Calculated properties

r2SCAN+rVV10 gives a free-standing (100) film of 6 cation layers cut from polar orthorhombic (Pca21) ZrO2 (polar axis c, 1×2 cell, bare, doped with 1 Hf for Zr per 51 Å² cell, dopants in the middle layers) (remark: not checked against measurements; the doped film is only metastable) an effective coordination number averaged over Hf sites of 6.5, an average length of the bonds formed by hafnium of 2.122 Å, a mean Hf Bader charge of 2.66 e and an average change in host bond vectors far from the dopant sites of 0.00 Å.